DFT results

SevenNet-l3i5 (machine-learned potential) gives Mg-site Cu in trirutile-type magnesium ditantalate (1 in 4) a substitution energy of 5.17 eV.

r2SCAN+rVV10 predicts that In-site Re in CuAu-type copper indium disulfide (1 in 8) has a substitution energy of 2.96 eV.

HSE gives O substituting for F (site 1 of 3) in K3ZnF6 (P-1) (1 in 18) a substitution energy of 1.23 eV.

rVV10 gives O-site P (site 1 of 2) in ruthenium tetracarbonyl (Ibam, No. 72) (1 in 16) a substitution energy of 4.83 eV.

HSE06+D3(BJ) gives S-site Sb (site 2 of 4) in In3Ga5Se4S4 (P1, No. 1) (1 in 8) (remark: doubtful: it includes the strain energy of another functional's geometry) a substitution energy of 2.77 eV.

GGA-PBEsol gives Bi-site Re (6-fold site) in dibismuth tetroxide (P-1, No. 2) (1 in 12) a substitution energy of -3.76 eV.

mBEEF gives Pd substituting for Pt in Ca3Pt2In3 (P31m) (1 in 6) (remark: doubtful: it includes the strain energy of another functional's geometry) a substitution energy of 0.28 eV.

PET-OMAD-S (machine-learned potential) predicts that Ge-site Sb in Ti5Ge3 (P-31m, No. 162) (1 in 18) has a substitution energy of 0.67 eV.

GGA-PBEsol gives Ag-site K in AgBS2 (R3c, No. 161) (1 in 6) a substitution energy of -2.32 eV.

GGA-PBEsol predicts that Hf-site Sc in hafnium germanate (P4/nbm, No. 125) (1 in 8) has a substitution energy of 2.47 eV.

MACE-MPA-0 (machine-learned potential) predicts that Ge substituting for In (site 3 of 4) in In4Al4P7As (Pm) (1 in 8) has a substitution energy of 0.71 eV.

HSE predicts that O-site Se in delafossite silver aluminium oxide (R-3m, No. 166) (1 in 26) (remark: doubtful: it includes the strain energy of another functional's geometry) has a substitution energy of 4.94 eV.

vdW-DF-C09 gives Ge substituting for Ga (site 2 of 2) in Sc5Ga3 (C2/m) (1 in 12) (remark: doubtful: it includes the strain energy of another functional's geometry) a substitution energy of -0.95 eV.

HSE gives Nb-site La (12-fold site) in Nb5Te4 (I4/m, No. 87) (1 in 15) a substitution energy of 1.79 eV.

PET-OMat-S (machine-learned potential) predicts that In-site Ag (site 1 of 3) in Y2PdIn8 (P4/mmm, No. 123) (1 in 24) has a substitution energy of 0.08 eV.

HSE gives In substituting for Al in Mg4Pt5Al (P4/mmm) (1 in 4) a substitution energy of 1.84 eV.

r²SCAN predicts that Cd substituting for Al in BeAl2SiN4 (I-42m) (1 in 16) (remark: doubtful) has a substitution energy of 6.72 eV.

PET-OMat-S (machine-learned potential) predicts that K-site Sr in K3B6O10Br (R3m, No. 160) (1 in 6) has a substitution energy of -1.01 eV.

HSE gives Zr-site Bi in Ba2ZrTiO6 (P4mm, No. 99) (1 in 4) (remark: doubtful: it includes the strain energy of another functional's geometry) a substitution energy of 9.22 eV.

r2SCAN+SOC predicts that Se-site Te (site 1 of 3) in Sc6SbSe5 (C2/m, No. 12) (1 in 20) (remark: doubtful: it includes the strain energy of another functional's geometry) has a substitution energy of 1.25 eV.

r²SCAN predicts that K-site Na in rocksalt potassium bromide (Fm-3m, No. 225) (1 in 16) has a substitution energy of 0.52 eV.

r2SCAN+SOC gives Pb substituting for In in PtIn2 (Fm-3m) (1 in 16) a substitution energy of 0.75 eV.

r²SCAN gives Al-site Hg (site 1 of 2) in D022 tantalum trialuminide (1 in 27) a substitution energy of 1.55 eV.

optPBE-vdW predicts that Cu-site Zn in BaLaCuS3 (Pnma, No. 62) (1 in 8) (remark: doubtful: it includes the strain energy of another functional's geometry) has a substitution energy of 0.47 eV.

r2SCAN+SOC gives Pt-site Al (next to 3 Pt and 3 Te) in mitrofanovite Pt3Te4 (1 in 12) (remark: doubtful: it includes the strain energy of another functional's geometry) a substitution energy of 0.39 eV.

GGA-PBEsol gives Si-site Pt in Nb3Si2 (P4/mbm, No. 127) (1 in 12) a substitution energy of 0.25 eV.

PET-OMAD-S (machine-learned potential) predicts that Sr substituting for Ba (18-fold site) in Ba3Ir4Ge16 (Fmmm) (1 in 6) has a substitution energy of 0.27 eV.

HSE gives Sn-site Al in ZrIrSn (P-62c, No. 190) (1 in 12) a substitution energy of -0.49 eV.

OFR2 gives Al-site Zn (next to 2 Al, 4 B and 8 Fe) in Fe4Al3B2 (P4/mmm, No. 123) (1 in 12) (remark: doubtful: it includes the strain energy of another functional's geometry) a substitution energy of 1.51 eV.

BEEF-vdW predicts that As-site Sn in BaTaRuAs2 (I-4m2, No. 119) (1 in 10) (remark: doubtful: it includes the strain energy of another functional's geometry) has a substitution energy of 1.42 eV.

r²SCAN predicts that Se-site Te (site 2 of 4) in MgCd5Se6 (R3, No. 146) (1 in 12) has a substitution energy of 0.51 eV.

GGA-PBEsol gives Si-site Ge in MgCu2SiTe4 (I-42m, No. 121) (1 in 4) a substitution energy of 0.04 eV.